Calculated properties

Q: What does r2SCAN give for Sb occupying Si sites at the coincidence-lattice interface of tetragonal WSi₂(110) against Ta-terminated TaN(0001) (WC structure) (solute at an Si site, 1.0 Å from the interface plane, 0.71 nm² of interface per solute atom, matching 4:9 surface unit cells, rotated 0.2°, TaN at 3.1% and 2.3% strain) (remark: not checked against measurements; an idealized interface, with no sites tried inside the TaN)?
A: The E_seg relative to a substitutional site in bulk WSi₂ (negative if bound) is -0.58 eV.

Task: estimate the r2SCAN+rVV10 result for an O vacancy near the interface of HfO₂/SiO₂ on the Si(001) substrate (1.1 Å into the amorphous HfO2 from interface 2, the first interface of SiO2 with HfO2, total charge 0, reaction: the O vacancy + H2 → 2 H on its cations) (remark: one path at one site in one model; the start was held apart, and is no minimum; the H2 is bound to the site; a doubtful saddle; no saddle lies above both ends; not checked against measurements).
Answer: barrier for the forward reaction 0.00 eV

Q: What does HSE06 on r2SCAN geometries give for an O atom (neighbours Ga at 1.91 Å (which has 5 O), In at 2.15 Å (5 O), In at 2.20 Å (5 O), In at 2.51 Å (6 O); 2.63 Å from the defect) at an O vacancy (charge +1; the missing O was bonded to 3 In and 1 Ga; nearest metals In at 2.1 Å, In at 2.1 Å, Ga at 2.4 Å, In at 2.6 Å and In at 3.6 Å) in amorphous indium gallium oxide with an atomic In:Ga ratio of 3:1 (remark: not checked against measurements; a learned potential made the glass; it may ionize in a larger cell; this form is never the stable one in HSE06)?
A: The A_iso(¹⁷O) is -50.1 MHz, the ¹⁷O hyperfine tensor eigenvalue closest to zero is -42.2 MHz, the principal ¹⁷O hyperfine coupling constant of intermediate magnitude is -42.3 MHz and the ¹⁷O HFC tensor principal value of greatest magnitude is -65.8 MHz.

Q: What does r2SCAN+rVV10 give for a metal-ferroelectric-metal stack of (001)-oriented P4mm BaTiO₃ and Cr(001) electrodes at zero bias (tFE = 17 cation layers, TiO₂-terminated, BCC Cr strained to the ferroelectric's lattice, sharp interfaces, single domain) (remark: not checked against measurements; sensitive to spin; carriers spilled into the film in r2SCAN+rVV10, so barriers and fields reflect a pinned band edge, not the interface)?
A: The electric displacement field at the center of the film is 23.9 μC/cm2.

Task: estimate the CCSD(T)//ωB97X-D3(BJ) result for the EI fragmentation MnI(CO) + e⁻ → [CO]⁺ + MnI + 2e⁻ (gas phase) (remark: not checked against measurements; spin-contaminated).
Answer: 0 K thermochemical limit for the reaction 14.40 eV

Q: What does rev-vdW-DF2 give for decomposition of adsorbed W(CH₃)₃ to adsorbed W(CH₃)₂ and adsorbed CH₃ on the W(110) surface (remark: this method puts whole depositions too far uphill)?
A: The reaction energy at infinite separation of the adsorbed species is -0.95 eV.

Task: estimate the scalar-relativistic r2SCAN result for a neutral Ni atom interacting with a neutral Rb atom in vacuum (state: lowest found, ratio: interaction energy / unscreened nuclear repulsion energy) (remark: not checked against measurements).
Answer: ratio of the interatomic potential to the unscreened nuclear Coulomb repulsion at 1.2 Å 0.00321, ratio of the interatomic potential to the unscreened nuclear Coulomb repulsion at 1.3 Å 0.00214, ratio of the interatomic potential to the unscreened nuclear Coulomb repulsion at 1.4 Å 0.00139, ratio of the interatomic potential to the unscreened nuclear Coulomb repulsion at 1.5 Å 0.000871, ratio of the interatomic potential to the unscreened nuclear Coulomb repulsion at 1.6 Å 0.000526 and ratio of the interatomic potential to the unscreened nuclear Coulomb repulsion at 1.8 Å 0.000159

Task: estimate the rev-vdW-DF2 with spin-orbit coupling result for monolayer HfS2 on a polar monolayer of CuInP2S6 (√3×√3 on 1×1 cells, rotated by 30°, the polar layer strained to fit, the polar layer's dipole towards HfS2, which lies on its side with the Cu) (remark: not checked against measurements).
Answer: valence band offset (HfS₂ VBM minus polar-layer VBM) -0.322 eV, vacuum-aligned VBM of HfS₂ (vacuum taken below the polar layer) -6.910 eV, CBO (HfS₂ CBM minus polar-layer CBM) -0.647 eV and E_CBM(HfS₂) − E_vac(below the polar layer) -5.801 eV

Task: estimate the HSE06 result for V_Si in HfSiO₄ in I4₁/amd (charge -3, spin 1/2, about Cs symmetry, nucleus: Hf with 8 O at 1.91 to 2.35 Å, 4.5 Å from the atom with the most spin) (remark: this charge is never the stable one).
Answer: Voronoi spin population of the atom 0.001 electrons and integrated d spin density inside the atomic PAW sphere 0.002 electrons

Task: estimate the RPBE ΔSCF on r2SCAN+rVV10 geometries result for a Cl atom (in ClMoO2; bonded to Mo; accepting 2 H bonds from N) of the adsorbed product of the step N-H* + MoO2Cl2 → N-MoO2Cl* + HCl on NH-terminated TiN(111) (1 ML of NH on the sites of the next N layer) (coverage 1.08 × 10¹⁴ cm⁻²) (remark: its lab check passed, but had no case like this; an idealized termination; the product may have lower forms).
Answer: Cl 2p3/2 binding energy (referenced to the Fermi level, calibrated to one measured line) 199.51 eV

Task: estimate the r2SCAN result for a Ga atom (bonded to 4 O; 3.43 Å from the defect) at interstitial H (charge -1; as H on metal; nearest metals Zn at 1.7 Å, Ga at 1.7 Å, Zn at 2.9 Å, Zn at 3.0 Å and In at 3.3 Å) in a-In–Ga–Zn–O with cation ratio In:Ga:Zn = 1:1:2 (remark: such values missed their lab check; a learned potential made the glass; usually not the lowest form at this charge; includes a lasting rearrangement of the glass).
Answer: ⁷¹Ga quadrupole coupling C_Q (eQV_zz/h) 13.5 MHz and EFG asymmetry parameter η 0.68

Q: What does rev-vdW-DF2 give for an ordered monolayer of the silanetriol C2H8O3Si (O-H* + R-Si(OH)3 → O-Si(OH)2R* + H2O, R = ethyl) on α-cristobalite SiO₂(101) slab with a single-silanol surface coverage of 4.9 per nm² (2.45 × 10¹⁴ molecules/cm², 1 per cell) (remark: this kind of calculation missed its lab check; the silanes aren't cross-linked)?
A: The height of the monolayer's topmost atom above that of the uncoated surface, excluding hydrogen atoms is 2.6 Å.

Q: What does r2SCAN+rVV10 give for a wurtzite ZnO (101̄0) slab model (space group P63mc, 6 cation layers, no substrate) (2×1 slab model with a 34 Å² cross section, 2 HCl added to each of its two faces) (remark: not checked against measurements)?
A: The average cation Bader charge in cation layer 1 from the surface (averaged over both surfaces) is 1.27 e, the average cation Bader charge in cation layer 2 from the surface (averaged over both surfaces) is 1.27 e and the average cation Bader charge in cation layer 3 from the surface (averaged over both surfaces) is 1.27 e.

Q: What does scalar-relativistic LDA give for a neutral V atom interacting with a neutral Os atom in vacuum (lowest state found, impact parameter b = 0, vs. Ecm) (remark: not checked against measurements)?
A: The distance of closest approach r0 at E = 300 eV is 0.839 Å, the distance of closest approach r0 at E = 1000 eV is 0.631 Å and the distance of closest approach r0 at E = 3000 eV is 0.4537 Å.

Task: estimate the r2SCAN with semicore states result for a Ga atom (bonded to 4 O at 1.85 to 1.91 Å) in amorphous indium gallium oxide with an atomic In:Ga ratio of 1:5 (no defects, quench #1) (remark: such values missed their lab check; a learned potential made the glass).
Answer: ⁷¹Ga quadrupole coupling C_Q (eQV_zz/h) -22.9 MHz

Task: estimate the r2SCAN ΔSCF on r2SCAN+rVV10 geometries result for a surface Rh atom (bonded to 9 Rh, and to C of the adsorbate; 0.1 Å above the adsorbate-free surface's top heavy atom) beside intact adsorbed CF3COOH on bare Rh(111) (coverage 1.01 per nm²) (remark: its lab check passed, but had no case like this).
Answer: Rh 3d5/2 binding energy (referenced to the Fermi level, calibrated to one measured line) 307.07 eV, ΔBE(Rh 3d5/2) vs. the substrate peak -0.15 eV, initial-state contribution to the Rh 3d5/2 core-level shift relative to the substrate peak -0.44 eV and Rh 3d5/2 XPS shift due to final-state effects, measured from the substrate's own peak 0.29 eV